Calculated properties

formula; space group; system; expt.; functional; remark; result
purple plague (gold dialuminide); -; neutral interstitial Al (Al(i)), 24-atom cell; -; PBE+D3(BJ); -; DOS near EF (about ±0.4 eV) 0.243 states/eV per atom
LaLuRh6B4; P6/mmm, hexagonal; neutral Lu-on-Rh antisite (Lu(Rh)), 36-atom cell, from the pure elements; -; MACE-MPA-0 (machine-learned potential); -; ΔEf 1.91 eV
indium mononitride (InN); F-43m, cubic; (110) facet, 10.6 Å film; InN (P63mc): electron affinity 5.8 eV; r²SCAN+D3(BJ); -; EA 4.78 eV
MgGeO3; C2/m; (100) surface, 11.6 Å film; -; DFT (PBE); -; "average distance from each atom to its closest neighbor 1.882 Å; separation of the film's two opposite outermost atomic planes 9.928 Å; min. internuclear distance 1.759 Å"
zirconium disulphide (ZrS2); -; substitutional As impurity at the S site (As(S)) in a sheet, under +1% of biaxial strain in its plane, 12.5% As; -; hybrid DFT (HSE06); -; calculated ε(lowest unoccupied) − ε(highest occupied) 0.000 eV
strontium titanium trioxide (SrTiO3); P4/mmm, tetragonal; substitutional vanadium impurity at the Ti site, under +1.5% of biaxial strain in the (001) plane, 25% V; undoped SrTiO3 (Pm-3m): band gap 3.2 eV (bulk); AM05; doubtful: the moment doesn't fit the electron count, so bands are partly filled on this k-mesh; "calculated width of the largest electronic gap close to EF 1.220 eV; calculated ε(lowest unoccupied) − ε(highest occupied) 0.000 eV"
MgCdSTe; Pmm2, orthorhombic; -; -; DFT (PBEsol); -; calculated band gap 1.08 eV
Ta4NbVC2N4; P3m1, trigonal; -; -; DFT (PBE); -; DOS near EF (about ±0.4 eV) 0.428 states/eV per atom